DFT results

Crystal; Symmetry; System; Theory; Result; expt.
TeTi2; P6_3/mmc, #194; -; SCAN; D(E) averaged from about 0.2 eV below to about 0.2 eV above EF 0.664 states/eV per atom; -
PbHg4S3Se2; C2/m; on the lattice of PbCd4S3Se2; DFT-HSE06; D(E) averaged from about 0.2 eV below to about 0.2 eV above EF 0.059 states/eV per atom; -
LaRu2Sn2Y; P4mm, #99; on the lattice of CaLaRu2Sn2; mBEEF; D(E) averaged from about 0.2 eV below to about 0.2 eV above EF 0.647 states/eV per atom; -
beta-nickel monoaluminide; -; +3% shear strain between [110] and [001]; LAK; "D(E) averaged from about 0.2 eV below to about 0.2 eV above EF 0.434 states/eV per atom; average electron speed at the Fermi level 6.714 10⁵ m/s; elastic strain energy 4.689 meV atom⁻¹; shear stress σs 4.108 GPa"; -
Al3MnRh2; P4/mmm, #123; +1.5% biaxial strain in the (001) plane, other dimensions held; revTPSS; "D(E) averaged from about 0.2 eV below to about 0.2 eV above EF 0.326 states/eV per atom; spin polarization near EF 11.48 %; largest atomic spin magnetic moment 2.593 μB"; -
Al5LaY4; P4/mmm, #123; on the lattice of Y4ScAl5; DFT-PBEsol; D(E) averaged from about 0.2 eV below to about 0.2 eV above EF 0.315 states/eV per atom; -
IrRu2W; P4/mmm, #123; -; DFT-HSE06; "D(E) averaged from about 0.2 eV below to about 0.2 eV above EF 0.468 states/eV per atom; average electron speed at the Fermi level 5.918 10⁵ m/s"; -
RhPtGe; F-43m; -; DFT-HSE06; "D(E) averaged from about 0.2 eV below to about 0.2 eV above EF 0.289 states/eV per atom; average electron speed at the Fermi level 10.06 10⁵ m/s; GH 71.43 GPa; modulus of elasticity (Hill average) 192.5 GPa; C11 356.3 GPa; C12 138.0 GPa"; -
4H hexagonal metallic silver; -; +2.4% uniaxial strain along [11-20]; DFT (LDA); "D(E) averaged from about 0.2 eV below to about 0.2 eV above EF 0.268 states/eV per atom; average electron speed at the Fermi level 13.57 10⁵ m/s; elastic strain energy 3.027 meV atom⁻¹; uniaxial stress σ (positive in tension) 2.417 GPa"; -
AlC2MgW4; P-6m2, #187; -; SOGGA; D(E) averaged from about 0.2 eV below to about 0.2 eV above EF 0.550 states/eV per atom; -
IrCuAl6; P4/mmm; -; DFT-HSE06; D(E) averaged from about 0.2 eV below to about 0.2 eV above EF 0.277 states/eV per atom; -
β-AlPt; -; -; DFT-r2SCAN; "D(E) averaged from about 0.2 eV below to about 0.2 eV above EF 0.315 states/eV per atom; average electron speed at the Fermi level 9.986 10⁵ m/s"; -
LiPd7; Fm-3m, #225; -; DFT (LDA); D(E) averaged from about 0.2 eV below to about 0.2 eV above EF 1.441 states/eV per atom; -
MgY3N; Pm-3m; -; PBEsol+SOC; D(E) averaged from about 0.2 eV below to about 0.2 eV above EF 1.062 states/eV per atom; -
Fe2GeTa; Fm-3m, #225; -; DFT-r2SCAN; "D(E) averaged from about 0.2 eV below to about 0.2 eV above EF 0.638 states/eV per atom; average electron speed at the Fermi level 1.769 10⁵ m/s; spin polarization near EF 87.12 %; largest atomic spin magnetic moment 0.722 μB"; -
Nb3Pd; Pm-3n, #223; -; DFT-PBEsol; "D(E) averaged from about 0.2 eV below to about 0.2 eV above EF 1.171 states/eV per atom; GH 76.37 GPa; modulus of elasticity (Hill average) 203.6 GPa; C11 369.4 GPa; C12 120.5 GPa; C44 54.49 GPa"; -
Rh3Ru; P6_3/mmc, #194; -; optB88-vdW; D(E) averaged from about 0.2 eV below to about 0.2 eV above EF 1.429 states/eV per atom; -
Eu4Sb2O; I4/mmm; -; WC; "D(E) averaged from about 0.2 eV below to about 0.2 eV above EF 0.933 states/eV per atom; spin polarization near EF 98.42 %; largest atomic spin magnetic moment 6.763 μB"; -
Sc2Si3; Imm2, #44; on the lattice of Y2Si3; DFT-PBEsol; "D(E) averaged from about 0.2 eV below to about 0.2 eV above EF 0.451 states/eV per atom; orientationally averaged unscreened plasma frequency 2.688 eV; ρ × λ (directional average) 27.54 10⁻¹⁶ Ω m²"; -
rocksalt zirconium(III) nitride; Fm-3m, #225; +4.5% shear strain between [001] and [110]; AM05; "D(E) averaged from about 0.2 eV below to about 0.2 eV above EF 0.313 states/eV per atom; average electron speed at the Fermi level 10.38 10⁵ m/s; shear stress σs 5.174 GPa"; -
A15 Nb3Si; -; +3% biaxial strain in the (001) plane, other dimensions held; mBEEF; "D(E) averaged from about 0.2 eV below to about 0.2 eV above EF 1.273 states/eV per atom; elastic strain energy 35.03 meV atom⁻¹; avg. in-plane stress (+ = tension) 11.16 GPa"; -
WMoSi2C4; P3m1; +2% uniaxial strain along [0001]; SCAN; D(E) averaged from about 0.2 eV below to about 0.2 eV above EF 0.397 states/eV per atom; -
Bi2Cd2Sr; P-3m1, #164; -; DFT-PBEsol; "D(E) averaged from about 0.2 eV below to about 0.2 eV above EF 0.060 states/eV per atom; GH 12.45 GPa; modulus of elasticity (Hill average) 33.59 GPa; C11 66.39 GPa; C12 28.73 GPa; C13 23.08 GPa"; -
BaNiSn3; I4mm; +2% biaxial strain in the (001) plane, other dimensions held; DFT-HSE06; "D(E) averaged from about 0.2 eV below to about 0.2 eV above EF 0.340 states/eV per atom; elastic strain energy 9.048 meV atom⁻¹; avg. in-plane stress (+ = tension) 2.662 GPa"; -
Ga2InLaPd; I-4m2, #119; -; BEEF-vdW; D(E) averaged from about 0.2 eV below to about 0.2 eV above EF 0.463 states/eV per atom; -
Ga2SbTe4; I4/m, #87; -; DFT-PBEsol; "D(E) averaged from about 0.2 eV below to about 0.2 eV above EF 0.676 states/eV per atom; GH 13.02 GPa; modulus of elasticity (Hill average) 32.66 GPa; C11 43.74 GPa; C12 7.29 GPa; C13 9.58 GPa"; -
C4Nb2TaTi; Pmmm, #47; -; DFT-PBEsol; "D(E) averaged from about 0.2 eV below to about 0.2 eV above EF 0.346 states/eV per atom; GH 221.1 GPa; modulus of elasticity (Hill average) 537.0 GPa; ν_VRH 0.214; polycrystalline P-wave velocity 8.246 km/s; vt (polycrystal) 4.973 km/s"; -
CoMn; R-3m, #166; -; DFT-HSE06; "D(E) averaged from about 0.2 eV below to about 0.2 eV above EF 0.683 states/eV per atom; average electron speed at the Fermi level 4.619 10⁵ m/s"; -
MgPdPtZr; F-43m, #216; -; DFT-HSE06; "D(E) averaged from about 0.2 eV below to about 0.2 eV above EF 0.490 states/eV per atom; average electron speed at the Fermi level 6.736 10⁵ m/s; GH 38.90 GPa; modulus of elasticity (Hill average) 107.2 GPa; C11 175.0 GPa; C12 130.6 GPa"; -
rutile ruthenia; -; +2% biaxial strain in the (110) plane; DFT-PBEsol; "D(E) averaged from about 0.2 eV below to about 0.2 eV above EF 0.602 states/eV per atom; orientationally averaged unscreened plasma frequency 3.491 eV; ρ × λ (directional average) 12.21 10⁻¹⁶ Ω m²; elastic strain energy 16.94 meV atom⁻¹; avg. in-plane stress (+ = tension) 12.70 GPa"; unstrained RuO2 (P42/mnm): plasma energy 5.22 eV (Drude term of Drude-Lorentz fit, bulk)
Mg4IrAuSn2; P-6m2; -; LAK; D(E) averaged from about 0.2 eV below to about 0.2 eV above EF 0.213 states/eV per atom; -
HfN4Ti2V; P3m1, #156; -; DFT-PBEsol; "D(E) averaged from about 0.2 eV below to about 0.2 eV above EF 0.498 states/eV per atom; GH 151.9 GPa; modulus of elasticity (Hill average) 388.8 GPa; C11 543.9 GPa; C12 169.2 GPa; C13 148.4 GPa"; -